Simulation summary

PH3_ads → PH2_ads + H_ads step on the Ru/Si-terminated surface of CsCl-type RuSi(110) / RPBE//rev-vdW-DF2 (remark: not checked against measurements) / reaction energy with each species adsorbed separately: -0.03 eV
conversion of adsorbed HCOOH and adsorbed iodine into adsorbed HCOO and adsorbed HI on Mo(321) / RPBE//rev-vdW-DF2 (remark: not checked against measurements) / reaction energy with each species adsorbed separately: 0.98 eV